DFT results

We ran r2SCAN + SOC on CaYAgSe₃ (C2/m) and found that its valence-band spin splitting is 0.00 meV, its linear spin-splitting coefficient for holes is 0.00 eV Å, its conduction-band spin splitting is 0.00 meV and its conduction band spin splitting parameter αc is 0.00 eV Å.